Computed values

A neutral Sc vacancy (site 2 of 3) in Y2Sc3InN6 (C2) (36-atom cell) was studied in DFT-PBEsol (remark: doubtful: the moment doesn't fit the electron count, so bands are partly filled on this k-mesh), where its net μ_spin per cell equals 2.131 μ_B and its largest local magnetic moment (spin contribution) equals 0.311 μ_B.
Within DFT-HSE06, the LaMoO₄(010) surface (C2/c, monoclinic) (11.4 Å film) is found to have a largest local magnetic moment (spin contribution) of 1.200 μ_B.
Strontium replacing barium (Sr_Ba) in AlAu₄Ba₂Ge₃ (P-4m2, tetragonal) (12.5% Sr) was studied in r²SCAN+SOC, where its DOS within ~0.4 eV of E_F equals 0.415 states/eV per atom.
Cd₅S₄Se₂Zn (Pmm2, orthorhombic) was studied in BEEF-vdW, where its calculated width of the largest electronic gap close to E_F equals 0.990 eV and its calculated ε(lowest unoccupied) − ε(highest occupied) equals 0.990 eV.